Cu2SSe3SnZn (P1, No. 1), -1.5% uniaxial strain along [001] by DFT (r2SCAN) => largest Zn–ligand distance in the first coordination shell 2.466 Å, average Poisson strain 0.472 %
AuLaTe4Zn2 (P2/m, No. 10), at 2 GPa by DFT (r2SCAN) (remark: doubtful: the cell's symmetry or starting geometry may have kept it from a lower structure) => largest Zn–ligand distance in the first coordination shell 2.906 Å, relative volume change -4.461 %
HgZn3SSe3 (Cm), -1.2% biaxial strain in the (001) plane by DFT (r2SCAN) => largest Zn–ligand distance in the first coordination shell 2.476 Å, out-of-plane strain ε⊥ for the (001) orientation 1.318 %
CaCs2S4Zn2 (C2/m, No. 12), -1% uniaxial strain along [010] by hybrid DFT (HSE06) => largest Zn–ligand distance in the first coordination shell 2.447 Å, average Poisson strain 0.224 %